DFT results

With r2SCAN+D3(BJ)-ATM, we obtain for a (001) slab of VK2Br6 (space group C2/m) (17.8 Å film) a net magnetization of 0.11 μB/atom.

With HSE06 hybrid DFT, we obtain for Pd2Pu (space group Fd-3m) a net magnetization of 1.99 μB/atom.

Calculations on a (100) thin film of Ni2CoTa (about 7 Å thick, with Fe for the outermost Co) with r2SCAN meta-GGA yield a net magnetization of 0.43 μB/atom.

Calculations on a (001) slab of Co2CuAs2O8 (space group P-1) (18.7 Å film) with HSE06 hybrid DFT yield a net magnetization of 0.54 μB/atom.

Calculations on a (100) slab of MnCoS3 (space group P21/m) (22.6 Å film) with r2SCAN meta-GGA yield a net magnetization of 0.80 μB/atom.

Calculations on a (101) slab of Al4CuCo2 (space group I4/mmm) (11.0 Å film) with r2SCAN+rVV10 yield a net magnetization of 0.35 μB/atom.

Calculations on a (100) slab of Mn4HfP2 (space group P42/mnm) (10.1 Å film) with GGA-PBEsol (remark: doubtful) yield a net magnetization of 0.41 μB/atom.

With HSEsol, we obtain for ReW3MoS9Te (space group Cm) a net magnetization of 0.07 μB/atom.

Calculations on a (110) thin film of MnSc2Mg2S6 (about 10 Å thick (on the ordered crystal's own axes)) with r2SCAN meta-GGA yield a net magnetization of 0.45 μB/atom.

With GGA-PBEsol, we obtain for the (100) surface of Co3Pt2Ni4 (space group C2/m) (11.4 Å film) a net magnetization of 1.01 μB/atom.

With GGA-PBEsol, we obtain for NiAgCu5 (space group R3m) a net magnetization of 0.03 μB/atom.

With HSE06 hybrid DFT, we obtain for a (11-20) slab of NiPd (space group P3m1) (6.6 Å film) (remark: doubtful: the run may have ended in a false, metastable or unconverged electronic or spin state) a net magnetization of 0.61 μB/atom.

With r2SCAN+rVV10, we obtain for BiCuTlCl6 (space group C2) a net magnetization of 0.11 μB/atom.

Calculations on a (10-10) slab of V2RuBaO8 (space group P-3m1) (14.3 Å film) with r2SCAN meta-GGA yield a net magnetization of 0.20 μB/atom.

Calculations on the (001) surface of Co5Ni2 (space group C2/m) (10.8 Å film) with r2SCAN meta-GGA yield a net magnetization of 1.55 μB/atom.

Calculations on NiMn3Ba4As4N2 (space group P1) with HSE06 hybrid DFT (remark: doubtful) yield a net magnetization of 0.79 μB/atom.